According to r2SCAN+rVV10, Al5Ag2Ti [I4/mmm, #139] has a density of states N(E) averaged over approximately E_F ± 0.2 eV of 0.237 states/eV per atom.

At the r2SCAN+D3(BJ) level, Ta4Ti4TeSe3 [I4mm, #107] (in the unit cell of Hf4Ta4TeSe3) shows a ⟨d_NN⟩ of 2.703 Å and an average distance from the Ti site to its first coordination shell of 3.034 Å.

According to TASK, AgCaTeF [P4/nmm, #129] (uniaxial strain ∥ [001]: +1%) has a conduction-band effective mass of 0.37 m0.

At the r2SCAN level, GdCsTe2 [P63/mmc, #194] shows a total magnetic moment per atom of 1.75 μB/atom.

At the r2SCAN+rVV10 level, Mo6NiGa [Pm-3] shows a mean atomic volume of 14.7 Å³ per atom.

According to r2SCAN+rVV10, ordered Sn0.5Ge0.5Se [Pmn21, #31] (uniaxial ε_[100] = +1%, ε_⊥ = 0) has a ⟨d_NN⟩ of 2.654 Å, a minimum first-shell coordination distance d_min of Sn of 2.758 Å and a longest Sn–X distance (X = first-shell neighbor) of 2.759 Å.

At the MACE-MPA-0 (machine-learned potential) level, Ga3Ni2Mn [P4/mmm, #123] (in the unit cell of MnNi2Al3) shows an incompressibility of 153 GPa.

At the revPBE0 level, NiLaO6Br [P312, #149] (ferromagnetic alignment) shows a maximum spin magnetic moment on a single atom of 1.684 μ_B.

At the r2SCAN level, CoCr3 [Pm-3n, #223] (uniaxial strain ∥ [001]: +0.8%) shows a total magnetic moment per atom of 0.69 μB/atom.

According to TM, LaMn2Si2N [Cmmm] (+1% uniaxial strain along [100], other dimensions held) has a density of states N(E) averaged over approximately E_F ± 0.4 eV of 0.579 states/eV per atom and a maximum spin magnetic moment on a single atom of 2.215 μ_B.

According to PET-OMat-S (machine-learned potential), Co2Ti5Ta [P-4m2, #115] (remark: doubtful: the cell is unstable against strain in DFT) has an incompressibility of 142 GPa.

At the PBEsol level, BN [F-43m, #216] (+2% biaxial strain parallel to (111), zero out-of-plane strain) shows a static k value of 7.1. Experimentally, unstrained BN (cubic, F-43m) has a static permittivity of 7.1 (300 K, IR reflectivity).

At the PBEsol level, GaSn3N [Cmcm, #63] shows a heat of formation of 0.25 eV per atom.

According to PBEsol, Co5AlCu [I4mm] (+1.6% biaxial strain in the (001) plane, other dimensions held) has a total magnetic moment per atom of 0.95 μB/atom.

At the vdW-DF-C09 level, Li4CuCl5 [R3m] shows a conduction-band effective mass of 0.48 m0.

At the PBEsol level, InFe4Ti [F-43m, #216] (remark: doubtful) shows a density of states N(E) averaged over approximately E_F ± 0.2 eV of 0.691 states/eV per atom, a spin polarisation in the vicinity of the Fermi level of 5.72 %, a Hill shear modulus of 87.47 GPa, a Hill-averaged Young's modulus of 225.5 GPa, a C11 of 276.9 GPa and a C12 of 128.4 GPa.

At the r2SCAN level, Mn2WB4 [Immm, #71] (+4.5% biaxial strain parallel to (010), zero out-of-plane strain) shows a density of states N(E) averaged over approximately E_F ± 0.2 eV of 0.380 states/eV per atom, a spin polarisation in the vicinity of the Fermi level of 6.65 % and a maximum spin magnetic moment on a single atom of 2.785 μ_B.

At the r2SCAN level, CuLa2N3 [Immm, #71] (+2.4% biaxial strain parallel to (100), zero out-of-plane strain) (remark: doubtful) shows a density of states N(E) averaged over approximately E_F ± 0.2 eV of 0.529 states/eV per atom and a spin polarisation in the vicinity of the Fermi level of -49.36 %.

At the r2SCAN+D3(BJ) level, SbGa3Se6 [P21/m, #11] shows a conduction-band effective mass of 0.39 m0.

According to BEEF-vdW, NbIrCuAl [P-43m] has a heat of formation of -0.39 eV per atom.

According to PBEsol, Hg2PtPd2O8 [C2/m, #12] has a median of the optical transition energies of 3.226 eV and a harmonic mean of the directional hole effective masses of 3.432 m0.

At the PBEsol level, SnGe6S2Se5 [C2/m] shows a density of states N(E) averaged over approximately E_F ± 0.4 eV of 0.069 states/eV per atom.

At the r2SCAN-L level, Sn3Zr2S2Se8 [P3m1, #156] shows a calculated minimum direct band gap of 1.059 eV.

At the WC level, CaLaAg [I4mm] (on the lattice of CaLaZn) shows a density of states N(E) averaged over approximately E_F ± 0.2 eV of 1.240 states/eV per atom and a ⟨v_F⟩ of 2.953 10⁵ m/s.